With SevenNet-l3i5 (machine-learned potential), we obtain for Zn3Al2Si3N8 [Pm] a formation energy of -0.86 eV per atom.

With GGA-PBE, we obtain for the (110) surface of RuCoAl2 [P4/mmm] (8.2 Å film) a work function of 4.77 eV.

Calculations on phosphorus incorporated on the selenium sublattice (P_Se) (site 1 of 5) in SnSSe [P3m1] (20% P) with LDA yield a calculated gap between filled and empty levels of 0.000 eV.

Calculations on the (010) Y2Re2AlSb surface [Amm2] (8.4 Å film) with GGA-PBE yield a density of states within about 0.2 eV of the Fermi level of 0.592 states/eV per atom.